{"formula": "AuBi2Sb", "sg": "R-3m", "case": "(10-10) surface, 3.7 Å film", "xc": "HISS", "electron work function [eV]": 4.51}
{"formula": "Sr2Pt4Zn3Ga", "sg": "P-4m2", "xc": "vdW-DF-cx", "N(E) within ~0.4 eV of EF [states/eV per atom]": 0.336}
{"formula": "Al5W", "sg": "P6_322, No. 182", "case": "point defect Mg_W, 1/8 substitution", "xc": "OFR2", "N(E) within ~0.4 eV of EF [states/eV per atom]": 0.269}
{"formula": "Al3CrHf3Ge2", "sg": "P31m, No. 157", "case": "neutral point defect Hf_i, calculated in a cell of 27 atoms", "xc": "vdW-DF-cx", "N(E) within ~0.4 eV of EF [states/eV per atom]": 0.592}